Computed values

At the PET-OMat-S (machine-learned potential) level, In7NAs6 (R3m) shows an elastic constant C44 of 22.48 GPa, a Poisson's ratio (Hill average) of 0.299, a Vickers hardness (empirical estimate) of 3.640 GPa, a longitudinal speed of sound in a polycrystal of 3.931 km/s, a transverse speed of sound in a polycrystal of 2.105 km/s and an elastic Debye temperature of 231.5 K.

According to PET-OMat-S (machine-learned potential), Co₂PtPdSi₂ (#99) has an elastic constant C44 of 52.19 GPa, a Poisson's ratio (Hill average) of 0.349, a longitudinal speed of sound in a polycrystal of 5.220 km/s, a transverse speed of sound in a polycrystal of 2.513 km/s and an elastic Debye temperature of 358.9 K.

According to PET-MAD-S 1.6 (machine-learned potential), LaAgCuGa3 (P-6m2) has an elastic constant C44 of 34.92 GPa, a Poisson's ratio (Hill average) of 0.282, a longitudinal speed of sound in a polycrystal of 3.876 km/s, a transverse speed of sound in a polycrystal of 2.136 km/s and an elastic Debye temperature of 267.8 K.

At the PET-OMat-S (machine-learned potential) level, Mg₄STe₃ (#156) shows an elastic constant C44 of 10.45 GPa, a Poisson's ratio (Hill average) of 0.353, a longitudinal speed of sound in a polycrystal of 3.957 km/s, a transverse speed of sound in a polycrystal of 1.886 km/s and an elastic Debye temperature of 200.2 K.

According to PET-MAD-S 1.6 (machine-learned potential), TlPbGaCl₆ (#143) has an elastic constant C44 of 1.58 GPa and a Poisson's ratio (Hill average) of 0.343.

According to PET-OMat-S (machine-learned potential), WCuSe2 (P63mc) has an elastic constant C44 of 36.55 GPa, a Poisson's ratio (Hill average) of 0.340, a longitudinal speed of sound in a polycrystal of 3.940 km/s, a transverse speed of sound in a polycrystal of 1.940 km/s and an elastic Debye temperature of 246.4 K.

At the DFT-PBEsol level, Fr₂WOCl₅ (#107) shows an elastic constant C44 of 7.06 GPa, a Poisson's ratio (Hill average) of 0.284, a longitudinal speed of sound in a polycrystal of 1.927 km/s, a transverse speed of sound in a polycrystal of 1.059 km/s and an elastic Debye temperature of 113.1 K.

At the PET-MAD-S 1.6+D3(BJ) (machine-learned potential) level, InBiCl₆ (#149) shows an elastic constant C44 of 2.07 GPa and a Poisson's ratio (Hill average) of 0.318.